{"formula": "CdZnTe₂(001) [zincblende (100)]/indium(I) bromide (010) interface", "xc": "r2SCAN+rVV10", "ideal work of separation [J/m^2]": 0.32, "closest atomic contact across the interface [angstrom]": 2.67, "interface dipole (ID) [eV]": 0.73}